First-principles data

* calcite-type AlBO3: hybrid DFT (HSE06) net spin moment 0.00 μB per atom
* BaAg2SiSe4 in P3121: r2SCAN+rVV10 net spin moment 0.00 μB per atom
* O14P3Ti2V in R-3, no. 148: r2SCAN+U net spin moment 0.00 μB per atom
* Bi15Mg8PbTe32 in Cm, no. 8: r2SCAN+rVV10 net spin moment 0.00 μB per atom
* In20Li4MgSe36Te8Zn11 in C2, no. 5: r2SCAN+rVV10 net spin moment 0.00 μB per atom
* AgLu2NaO4 in P-3m1, no. 164: r2SCAN+rVV10 net spin moment 0.00 μB per atom
* Heusler Ag2InY: DFT (r2SCAN) net spin moment 0.00 μB per atom
* F4LiTl in P63mc, no. 186: DFT (r2SCAN) net spin moment 0.00 μB per atom